Calculated properties

Crystal, Space group, Functional, Result
CdH2SeBr2, Cmc21, r2SCAN+SOC, valence spin splitting 7 meV; valence spin splitting coefficient α 0.05 eV Å; conduction spin splitting 0.00 meV; conduction spin splitting coefficient α 0.07 eV Å
Cs2Mo2O7, C2/m, r2SCAN+SOC, valence spin splitting 0.00 meV; valence spin splitting coefficient α 0.00 eV Å; conduction spin splitting 0.00 meV; conduction spin splitting coefficient α 0.00 eV Å
CsLuGeS3, P21/m, r2SCAN+SOC, valence spin splitting 0.00 meV; valence spin splitting coefficient α 0.00 eV Å; conduction spin splitting 0.00 meV; conduction spin splitting coefficient α 0.00 eV Å
ZnAl2SiO6, C2/c, r2SCAN+SOC, valence spin splitting 0.00 meV; valence spin splitting coefficient α 0.00 eV Å; conduction spin splitting 0.00 meV; conduction spin splitting coefficient α 0.00 eV Å
C21H14O5, P-1, r2SCAN+SOC, valence spin splitting 0.00 meV; valence spin splitting coefficient α 0.00 eV Å; conduction spin splitting 0.00 meV; conduction spin splitting coefficient α 0.00 eV Å
Rb2HgO2, I4/mmm, r2SCAN+SOC, valence spin splitting 0.00 meV; valence spin splitting coefficient α 0.00 eV Å; conduction spin splitting 0.00 meV; conduction spin splitting coefficient α 0.00 eV Å
LiBrO4·3H2O, P63mc, r2SCAN+SOC, valence spin splitting 0.00 meV; conduction spin splitting 0.00 meV
RbKAs2P, Fmmm, r2SCAN+SOC, valence spin splitting 0.00 meV; valence spin splitting coefficient α 0.00 eV Å; conduction spin splitting 0.00 meV; conduction spin splitting coefficient α 0.00 eV Å
CsLiCeTe3, P21/m, r2SCAN+SOC, valence spin splitting 0.00 meV; valence spin splitting coefficient α 0.00 eV Å; conduction spin splitting 0.00 meV; conduction spin splitting coefficient α 0.00 eV Å
HgNb2O6, C2/m, r2SCAN+SOC, valence spin splitting 0.00 meV; valence spin splitting coefficient α 0.00 eV Å; conduction spin splitting 0.00 meV; conduction spin splitting coefficient α 0.00 eV Å
KSn2Cl5, I4/mcm, r2SCAN+SOC, valence spin splitting 0.00 meV; valence spin splitting coefficient α 0.00 eV Å; conduction spin splitting 0.00 meV; conduction spin splitting coefficient α 0.00 eV Å
Ac(BH4)3, Fm-3c, r2SCAN+SOC, valence spin splitting 0.00 meV; valence spin splitting coefficient α 0.00 eV Å; conduction split off energy 0.19 eV; conduction spin splitting 0.00 meV; conduction spin splitting coefficient α 0.00 eV Å
Sr3HgBr8, R-3m, r2SCAN+SOC, valence spin splitting 0.00 meV; valence spin splitting coefficient α 0.00 eV Å; conduction spin splitting 0.00 meV; conduction spin splitting coefficient α 0.00 eV Å
Cs6ICl5, C2/m, r2SCAN+SOC, valence spin splitting 0.00 meV; valence spin splitting coefficient α 0.00 eV Å; conduction spin splitting 0.00 meV; conduction spin splitting coefficient α 0.00 eV Å
CsRbPbS2, C2/m, r2SCAN+SOC, valence spin splitting 0.00 meV; valence spin splitting coefficient α 0.00 eV Å; conduction spin splitting 0.00 meV; conduction spin splitting coefficient α 0.00 eV Å
Ag2TeS, P1, r2SCAN+SOC, valence spin splitting 100 meV; conduction spin splitting 50 meV